| crystal | symmetry | case | functional | result |
|---|---|---|---|---|
| C15H7NO3S | P-1 | - | r2SCAN+rVV10 | CBM effective mass 5.30 mₑ |
| BiCuSnSe3 | P2_1/m | 119Sn nuclear gamma resonance (NGR) spectrum | r2SCAN+rVV10 | isomer shift at Sn nuclei (CaSnO3 or SnO2 standard) 3.72 mm/s; quadrupole splitting ΔE_Q of Sn -0.23 mm/s; principal component of the electric field gradient at the tin site 2.76 ×10²¹ V/m²; asymmetry parameter η of the Sn EFG tensor 0.11 |
| MoRh6Pt | P4/mmm | - | r²SCAN | N(E_F) including spin-orbit coupling 0.99 per eV per atom |
| VRuP2 | Pmc2_1 | - | r²SCAN | principal component of the electric field gradient at the vanadium site 2.97 ×10²¹ V/m²; asymmetry parameter η of the V EFG tensor 0.87; absolute value of eQV_zz/h at the vanadium nucleus 3.73 MHz; highest pure quadrupole resonance frequency of vanadium 0.734 MHz; principal component of the electric field gradient at the ruthenium site 6.92 ×10²¹ V/m²; asymmetry parameter η of the Ru EFG tensor 0.63 |
| Ni4BP | C2/c | - | r²SCAN | E_form -0.35 eV/atom |
| Co3Ir | Cmmm | - | r²SCAN | atomic volume 12.1 Å³ per atom |
| TiPtGa2 | P4/mmm | - | r²SCAN | intensity reflection coefficient at 450 nm 46 %; intensity reflection coefficient at 550 nm 52 %; intensity reflection coefficient at 633 nm 52 %; intensity reflection coefficient at 650 nm 52 % |
| Sr2MnPt4Ge3 | P-4m2 | - | r²SCAN | Bader partial charge averaged over Sr sites 1.43 e; Bader partial charge averaged over Mn sites 0.82 e; Bader partial charge averaged over Pt sites -1.12 e; Bader partial charge averaged over Ge sites 0.27 e |
| Fe4Al11 | P-1 | - | r²SCAN | K_0 135 GPa |
| lanthanum monoxide | Fddd | - | r2SCAN+rVV10 | absolute value of eQV_zz/h at the oxygen nucleus 0.572 MHz; highest pure quadrupole resonance frequency of oxygen 0.166 MHz |
| WFe5 | F-43m | - | r²SCAN | tungsten 5d occupation number per atom 5.1; W 5d-band center vs. E_F (occupied states) -3.14 eV; iron 3d occupation number per atom 6.7; Fe 3d-band center vs. E_F (occupied states) -2.92 eV |
| Cu4AgSn | F-43m | - | r²SCAN | copper 3d occupation number per atom 9.8; Cu 3d-band center vs. E_F (occupied states) -2.89 eV; silver 4d occupation number per atom 9.8; Ag 4d-band center vs. E_F (occupied states) -4.98 eV; tin 5s occupation number per atom 1.6; Sn 5s-band center vs. E_F (occupied states) -7.41 eV |